| crystal | system | functional | remark | result |
|---|---|---|---|---|
| reaction PtCl2(CO)2* → PtCl2(CO)* + CO* on Si-terminated PtSi(011) (axes b < a < c) | - | harmonic transition-state theory on rev-vdW-DF2 | this method missed its lab check on barriers; it probably has a faster way to split; only an estimate, as no saddle converged | log10 kb (s⁻¹ per site, unit coverages) at 300 °C 7.4; common logarithm of the reaction probability per molecule striking the surface from the gas at 300 °C 0.0 |
| acac loss from adsorbed SiCl3OC(CH3)(CHC(CH3)(O)), giving acac* + SiCl3*, on Co/Si-terminated CoSi(100) | acac: acetylacetonate | harmonic transition-state theory on RPBE//rev-vdW-DF2 | only an estimate, as no saddle converged | log10 kb (s⁻¹ per site, unit coverages) at 300 °C -0.9; common logarithm of the reaction probability per molecule striking the surface from the gas at 300 °C -13.2 |
| SiBrCl(a) → SiCl(a) + Br(a) on the Si-terminated (112) face of the tetragonal polymorph of MoSi2 | - | harmonic transition-state theory on r2SCAN+rVV10//rev-vdW-DF2 | the same calculation in rev-vdW-DF2 missed its lab check on barriers; the surface itself rearranges | log10 kb (s⁻¹ per site, unit coverages) at 300 °C 7.1 |
| elementary step CH3O* → CH3* + O* at the Si/Ti-terminated (0001) surface of Ti5Si3 | - | harmonic transition-state theory on optB88-vdW//rev-vdW-DF2 | the same calculation in rev-vdW-DF2 missed its lab check on barriers; the program warned about an electronic state; an adsorbed atom has sunk below the surface | log10 kb (s⁻¹ per site, unit coverages) at 300 °C -18.3 |
| C2(ads) → 2 C(ads) on TaSi2(10-12) (Si termination) | - | harmonic transition-state theory on r2SCAN+rVV10//rev-vdW-DF2 | the same calculation in rev-vdW-DF2 missed its lab check on barriers; the surface itself rearranges; the saddle has no imaginary mode on a rigid slab | log10 kb (s⁻¹ per site, unit coverages) at 300 °C 5.8 |
| the reaction HCOOH* → HCO* + OH* on Mo(110) precovered with 10.7 O per nm² | 1.12 nm² cell | harmonic transition-state theory on optB88-vdW//rev-vdW-DF2 | the same calculation in rev-vdW-DF2 missed its lab check on clean surfaces' barriers; the layer has a lower arrangement that the search missed; the barrier may be far too high, as the path may not begin at the reactant's lowest pose; counts from the reactant's rearranged layer; the top may be too high, as its layer is in a higher form than the reactant's | log10 kb (s⁻¹ per site, unit coverages) at 300 °C -7.3 |
| the reaction RhH(CO)4* + O* → RhH(CO)3* + CO2* on Rh(111) | - | harmonic transition-state theory on r2SCAN+rVV10//rev-vdW-DF2 | the same calculation in rev-vdW-DF2 missed its lab check on barriers; the barrier may be far too high, as the path may not begin at the reactant's lowest pose; only an estimate, as no saddle converged; the slab's lower magnetic state isn't used | log10 kb (s⁻¹ per site, unit coverages) at 300 °C -1.7 |
| splitting of Ru(PF3)2* into Ru(PF3)* and PF3* on the RuAl(100) surface with aluminum as the outermost layer | - | harmonic transition-state theory on optB88-vdW//rev-vdW-DF2 | the same calculation in rev-vdW-DF2 missed its lab check on barriers; an adsorbate has partly split | log10 kb (s⁻¹ per site, unit coverages) at 300 °C -0.8 |